Q: What does DFT-r2SCAN give for interstitial He (Heᵢ) in Ti₄Ni₂As₃ [No. 38]?
A: The binding energy Eb of one inserted He atom is -3.12 eV, the volume occupied by a single inserted He atom is 8.2 Å³ and the net cell magnetic moment change ΔM for one added He atom is 0.00 Bohr magnetons.

Task: estimate the DFT-r2SCAN result for Mg₆Ni(101) surface [No. 2] (nonmagnetic calculation).
Answer: specific surface energy 0.81 J/m^2

Task: estimate the r2SCAN+rVV10 result for Ba₂CuGa [No. 160].
Answer: density 4.47 g/cm³, energy relative to competing phases 26 meV atom⁻¹, cohesion energy 3.14 eV atom⁻¹ and Fermi-level density of states 0.73 per eV per atom

Q: What does r2SCAN+rVV10, without spin-orbit coupling, averaged at 300 K, over all directions give for CuCdAlTe3 [C2221]?
A: The average effective mass of holes is 0.75 m₀.

Task: estimate the DFT-r2SCAN result for the (110) surface of Y3Ni [Pnma].
Answer: specific surface energy 1.18 J/m^2

Task: estimate the DFT-PBEsol result for GaSiSe [R-3m].
Answer: incompressibility 28 GPa

Task: estimate the r2SCAN+rVV10 result for TaMo₂(213) surface [No. 139].
Answer: specific surface energy 3.63 J/m^2

Task: estimate the DFT-r2SCAN result for La₃Ni₃Al [No. 63].
Answer: incompressibility 64 GPa